We ran GGA-PBEsol on trigonal ZnMg5O6 (P-3m1) and found that its theoretical bandgap is 3.43 eV.
When trigonal Ga2InN2As (P3m1) (at 5 GPa) is calculated with HSE, the theoretical bandgap is 0.00 eV.
When rhombohedral Zn6CdS7 (R3m) is calculated with HSE, the theoretical bandgap is 2.76 eV.
We ran r²SCAN on AlB2P2As (I-4m2) (+2% biaxial strain in the (001) plane, other dimensions held) and found that its theoretical bandgap is 0.94 eV.